Computed values

1. monazite-type CaO4Se, neutral Ca vacancy (V(Ca)), 24-atom simulation cell: PBEsol (remark: doubtful) net spin moment of the cell 2 μB
2. CdPbSe2 in R3m, P at the Se position (P(Se)) (3-fold site), 1 out of 14: r2SCAN+rVV10 net spin moment of the cell 1 μB, largest spin moment on one atom 0.415 μB
3. VSn3S8 in R-3m, neutral Sn-on-S antisite (next to 2 Sn and 1 V), 24-atom cell: HSE12s net spin moment of the cell 4 μB, largest spin moment on one atom 1.859 μB
4. LiO3Ta in Cmcm, Br at the O position (Br(O)) (next to 2 Li and 1 Ta), 1 out of 18: revTPSS net spin moment of the cell 1 μB, largest spin moment on one atom 0.311 μB
5. SrTiSi2O7 in Cmcm, In substituting for Ti, 1 in 4: PBEsol net spin moment of the cell 1 μB, largest spin moment on one atom 0.820 μB
6. CdI2-type S2Si, vanadium at the Si position, 1 out of 9: DD-r2SCANH net spin moment of the cell 1 μB, largest spin moment on one atom 1.141 μB
7. L12 FePd3, Ta at the Pd position (Ta(Pd)), 1 out of 24: PBEsol (remark: doubtful) net spin moment of the cell 30.92 μB
8. Cl6K2S in C2/m, Bi at the S position (Bi(S)), 1 out of 4: TASK net spin moment of the cell 1 μB, largest spin moment on one atom 0.136 μB
9. clausthalite (PbSe), Hf at the Pb position (Hf(Pb)), with 6.25% hafnium: r2SCAN (remark: doubtful: the moment doesn't fit the electron count, so bands are partly filled on this k-mesh) net spin moment of the cell 0.987 μB, largest spin moment on one atom 0.102 μB
10. AlNbO4 in F-43m, neutral Al vacancy (V(Al)), 24-atom simulation cell: LDA net spin moment of the cell 3 μB, largest spin moment on one atom 0.343 μB
11. AuLaS2 in Pbcm, As at the S position (As(S)) (5-fold site), 1 out of 16: r2SCAN net spin moment of the cell 1 μB, largest spin moment on one atom 0.263 μB
12. Bi2FeAlO6 in R-3, Cd substituting for Fe, 1 in 4: r2SCAN (remark: not the ground state) net spin moment of the cell 14 μB, largest spin moment on one atom 3.834 μB